Simulation summary

Task: estimate the r2SCAN ΔSCF on r2SCAN+rVV10 geometries result for a P atom (bonded to 3 Cl, and to Ru of the surface) of intact adsorbed PCl3 on Ru(0001), with a full layer of H in fcc hollows (coverage 0.99 per nm²) (remark: not checked against measurements).
Answer: work-function-corrected P 2p3/2 binding energy shift vs. P with 3 bonded Cl neighbours in PCl₃ vapour (Φ of the adsorbate-free surface added) -2.42 eV, phosphorus 2p3/2 chemical shift (initial-state part, relative to phosphorus bonded to 3 Cl in PCl₃ vapour, after adding the work function of the surface without adsorbates) 0.91 eV and final-state (FS) term of the P 2p3/2 CLS (ref. P bound to 3 Cl in PCl₃ gas, adsorbate-free surface WF added) -3.33 eV

Q: What does r2SCAN+rVV10 give for the reaction As-As + HCl → As-Cl + H-As of one molecule with one As-As bond in non-crystalline As₂Se₃ (at one 2.52 Å bond picked as typical, with the attacked As bonded to 2 Se and 1 As, and the leaving As to 2 Se and 1 As at angles of 93° and 106° to the bond) (remark: a learned potential made the glass)?
A: The ZPE correction to the energy of the unreacted molecule next to the bond (relative to the free gas and bare glass) is 0.03 eV and the zero-point contribution to the energy of reaction (referenced to the isolated molecule and pristine glass) is 0.06 eV.